DFT results

Formula; Symmetry; System; Method; Result; experiment
Cs₂Ba₃(P₂O₇)₂; P2₁2₁2₁, no. 19; based on the r2SCAN crystal structure; G₀W₀@r²SCAN; calculated energy gap 8.02 eV; -
LiCaAlF₆ (LiCAF); -; -; optB88-vdW; "isotropic shear modulus 38.5 GPa; E_iso 98.0 GPa; polycrystalline Poisson's ratio ν 0.273; elastic constant C11 121 GPa; elastic constant C12 43.3 GPa; elastic constant C13 52.7 GPa"; Young's modulus = 96 GPa (trigonal, 300 K)